Simulation summary

transition-state theory on optB88-vdW//r2SCAN+rVV10 gives the reaction O-H* + Hf(NMe2)4 → O-Hf(NMe2)3* + HNMe2 (Hf(NMe2)4 = tetrakis(dimethylamido)hafnium) at a full inhibitor layer of phenylphosphonic acid (bound by PhPO3H2 + OH* → PC6H5O3* + H* + H2O; 3.3 per nm²) on amorphous HfO₂ surface with an OH density of 6.7 nm⁻² (10 Pa gas pressure, 1.19 nm² cell) (remark: not checked against measurements; a lower path may exist; a surface atom is drawn up, over an unknown barrier; one patch of a glass that a learned potential made; with estimated vibrations) a common logarithm of the net per-site reaction rate in s⁻¹ at 150 °C, competition from other reactions ignored of -22.4, a common logarithm of the net per-site reaction rate in s⁻¹ at 250 °C, competition from other reactions ignored of -19.1 and a common logarithm of the net per-site reaction rate in s⁻¹ at 350 °C, competition from other reactions ignored of -16.9.